Calculated properties

| crystal | space group | case | functional | HSE06 absorption coefficient at 248 nm [per μm] | electronic dielectric constant ε_∞ (HSE06, IPA) |
|---|---|---|---|---|---|
| CuGe3SbSe5 | P3m1 | wavelength: 248 | HSE06 with independent particles | 133.98 | 23.72 |
| rhombohedral MnZnAl2Sb2Te2 | R3m | wavelength: 248 | HSE06 with independent particles | 128.46 | 8.01 |